Computed values

rock salt Ga0.75Sc0.25N with La on 2.08% of the cation sites, stress-free, one quasi-random Ga35Sc12LaN48 cell | r²SCAN+rVV10 | volume per cation site 20.19 Å³
β-silicon nitride, pair made of carbon incorporated on the nitrogen sublattice and a nitrogen monovacancy (CN–VN), charge +2, on the N site with 3 Si at 1.73 Å and the N site with 3 Si at 1.73 to 1.74 Å, atom: Si with 1 C at 1.68 Å and 2 N at 1.69 Å, 1.7 Å from the defect | HSE06 ΔSCF on r²SCAN geometries (remark: such values missed their lab check; the frozen core may make Si's shifts 10 to 20% too large) | core-level Si 2p binding-energy shift (relative to the perfect crystal) 0.30 eV
alpha-quartz silica, pair made of an interstitial hydrogen atom and an oxygen self-interstitial (H_i–O_i), charge -1, C1 symmetry, atom: the defect's H, with 1 O as neighbours | r²SCAN | on-site force constant (stiffest axis, with all other atoms held) 51.8 eV/Å² | on-site force constant (middle axis, with all other atoms held) 3.79 eV/Å² | on-site force constant (softest axis, with all other atoms held) 1.13 eV/Å² | harmonic zero-point energy with H less that with D 93 meV
Mo(110) with one threefold-site O atom per two top-layer Mo atoms (2×1 periodicity), C atom (in C5HF6O2; bonded to H and 2 C) of reacted hexafluoroacetylacetone (enol) (split into C5HF6O2 (on Mo) and H (on O)), coverage 0.89 × 10¹⁴ cm⁻² | PBEsol ΔSCF on r²SCAN+rVV10 geometries (remark: not checked against measurements; other products may be lower) | core-level C 1s binding-energy shift (relative to C bonded to H and 2 C in gaseous Hhfac, after adding the adsorbate-free surface's work function) -2.41 eV
oxygen vacancy with incorporated hydrogen near the interface between amorphous Al2O3 and the amorphous In3GaZn2O8 beneath it, depth in a-In3GaZn2O8 = 6.7 Å, relative to interface 2 | r²SCAN (remark: one site in one model; the defect moves or rebonds away from this site; a lower structure may be missing; the passivant doesn't stay bonded at the defect; includes a wider rearrangement of the stack; not checked against measurements) | binding energy (positive if bound) relative to interstitial H 5.3 Å into the amorphous In3GaZn2O8 (Fermi level at the VBM of amorphous In3GaZn2O8) -0.99 eV | binding energy (positive if bound) relative to interstitial H 5.3 Å into the amorphous In3GaZn2O8 (Fermi level at mid-gap of amorphous In3GaZn2O8) -0.99 eV | binding energy (positive if bound) relative to interstitial H 5.3 Å into the amorphous In3GaZn2O8 (Fermi level at the CBM of amorphous In3GaZn2O8) -0.99 eV
amorphous InGaZnO4, O atom (bonded to 1 In, 1 Ga and 1 Zn; 2.50 Å from the defect) at an O vacancy holding two H (charge +2; as one H on metal and a hydroxyl; the missing O was bonded to 1 In, 1 Ga and 1 Zn; nearest metals Zn at 1.9 Å, Ga at 2.0 Å, In at 2.5 Å, Ga at 2.7 Å and Ga at 3.1 Å) | r²SCAN (remark: such values missed their lab check; a learned potential made the glass) | quadrupole coupling C_Q of ¹⁷O 5.25 MHz | field-gradient asymmetry η 0.24
amorphous oxide with a metal composition of In:Ga:Zn = 2:2:1, Ga atom (bonded to 4 O; 3.45 Å from the defect) at interstitial H (charge -1; as a hydroxyl; nearest metals In at 2.6 Å, In at 2.6 Å, In at 2.8 Å, Zn at 3.1 Å and In at 3.2 Å) | LAK on r²SCAN geometries (remark: such values missed their lab check; a learned potential made the glass; metals trap two of the electrons, and in HSE06 such forms are almost never as stable as charge +1; includes a lasting rearrangement of the glass) | quadrupole coupling C_Q of ⁷¹Ga -13.3 MHz
Ir_Pt in free-standing monolayer 1T-PtSe2 | dielectric-dependent range-separated hybrid r²SCAN | most stable charge with Fermi level in mid gap -1 e | highest stable charge 1 e | lowest stable charge -1 e
palladium silicide (Pd2Si) (space group P-62m), free-standing 0.79 nm diameter [0001] nanowire, modeled as a periodic Pd8Si4 cell of 12 atoms | r²SCAN | density of states at the Fermi level 0.380 states/(eV atom)
bare (111) face of copper, reaction HfCp(NMe2)3 → C11H22HfN3* + H* (by C-H scission; HfCp(NMe2)3 = (cyclopentadienyl)tris(dimethylamido)hafnium) at a full inhibitor layer of 3-hexyne (bound by hexyne → C6H9* + ½ H2; 2.7 per nm²), in-plane cell area 1.48 nm², pressure of the gas 10 Pa | transition-state theory on rev-vdW-DF2//r²SCAN+rVV10 (remark: not checked against measurements; an unconfirmed saddle; the inhibitors move aside, over an unknown barrier; with estimated vibrations) | Arrhenius activation energy of the reaction from the adsorbed state (250 °C) 1.59 eV | log10 of the rate constant of the reaction from the adsorbed state in s⁻¹ (250 °C) -2.6 | log10 of the reaction probability per collision (250 °C) -15.8
Al(N(CH3)2)2Cl adsorbed on the Al/Rh-terminated RhAl(110) surface | rev-vdW-DF2 (remark: this method missed its lab check on binding energies) | harmonic free energy of adsorption at 10 Pa (200 °C) -1.19 eV | harmonic free energy of adsorption at 10 Pa (300 °C) -0.87 eV | harmonic free energy of adsorption at 10 Pa (400 °C) -0.56 eV
hydroxylated monoclinic HfO2(-111), with 2.3 terminal OH and 2.3 bridging OH per nm², reaction O-H* + SiMe3(NEt2) → O-SiMe3* + HNEt2 (first ligand exchange), 1.31 nm² cell | r²SCAN+rVV10 | Bader charge of the reacting O atom at the transition state -1.37 e | Bader charge of the reacting H atom at the transition state 0.46 e | Bader charge of the reacting Si atom at the transition state 2.98 e | Bader charge of the reacting N atom at the transition state -1.27 e